Crystal  Space group  Theory  Result
HgAs2  P-3m1  r2SCAN+rVV10  elastic constant (C11) 86.0 GPa; elastic constant (C12) 18.4 GPa; elastic constant (C13) 13.4 GPa; elastic constant (C33) 25.0 GPa; elastic constant (C44) 3.3 GPa; elastic constant (C14) -4.4 GPa
Ca6NOSb2  Fm-3m  r2SCAN  mean Bader basin volume (Ca) 14.3 Å³; mean Bader basin volume (Sb) 50.9 Å³; mean Bader basin volume (O) 16.6 Å³; mean Bader basin volume (N) 18.8 Å³
BiCa2H  P4/nmm  r2SCAN shifted to the HSE06 gap  refractive index at 589 nm (across c) 3.78; refractive index at 589 nm (along c) 3.59
Ag6InSb  P-6m2  r2SCAN  interband ε2 (0.5 eV) 90; interband ε2 (0.75 eV) 57; interband ε2 (1 eV) 46; interband ε2 (1.25 eV) 47; interband ε2 (1.5 eV) 31; interband ε2 (2 eV) 14